O on C's site at the C core of the Lomer edge dislocation in silicon carbide (F-43m, no. 216) (Burgers vector 1/2⟨110⟩, line along ⟨110⟩, glide plane (001), core structure: 5/7 ring, one defect per 12.3 Å of line) was studied in dielectric-dependent r2SCAN hybrid on r2SCAN geometries (remark: the same calculation in r2SCAN missed its lab check in Si; may be much too strong, as the cell's other dislocations add to the shear; the crystal between the cell's cores is strongly sheared), where its binding energy to the dislocation (positive if they attract, charge +2) equals 1.21 eV.
Interstitial Zn at the Ga core of the Frank partial of vacancy type in gallium arsenide (F-43m, no. 216) (Burgers vector 1/3⟨111⟩, line along ⟨110⟩, fault plane (111), lowest core structure found, one defect per 16.0 Å of line) was studied in DFT (r2SCAN) (remark: this method missed its lab check in Si), where its binding energy to the dislocation (positive if they attract, Fermi level 0.09 eV above the valence band) equals 0.75 eV and its binding energy to the dislocation (positive if they attract, Fermi level 0.85 eV above the valence band) equals 1.62 eV.
Within DFT (r2SCAN), In on Si's site at the Frank partial of vacancy type in Si (Fd-3m) (Burgers vector 1/3⟨111⟩, line along ⟨110⟩, fault plane (111), core structure: 5/7 ring, with every atom fourfold, one defect per 15.4 Å of line) (remark: this method missed its lab check) is found to have a binding energy to the dislocation (positive if they attract, Fermi level at mid-gap, charge +1 at the core and -1 in the bulk) of 1.07 eV, a binding energy to the dislocation (positive if they attract, charge 0) of 1.37 eV and a binding energy to the dislocation (positive if they attract, charge -1) of 1.01 eV.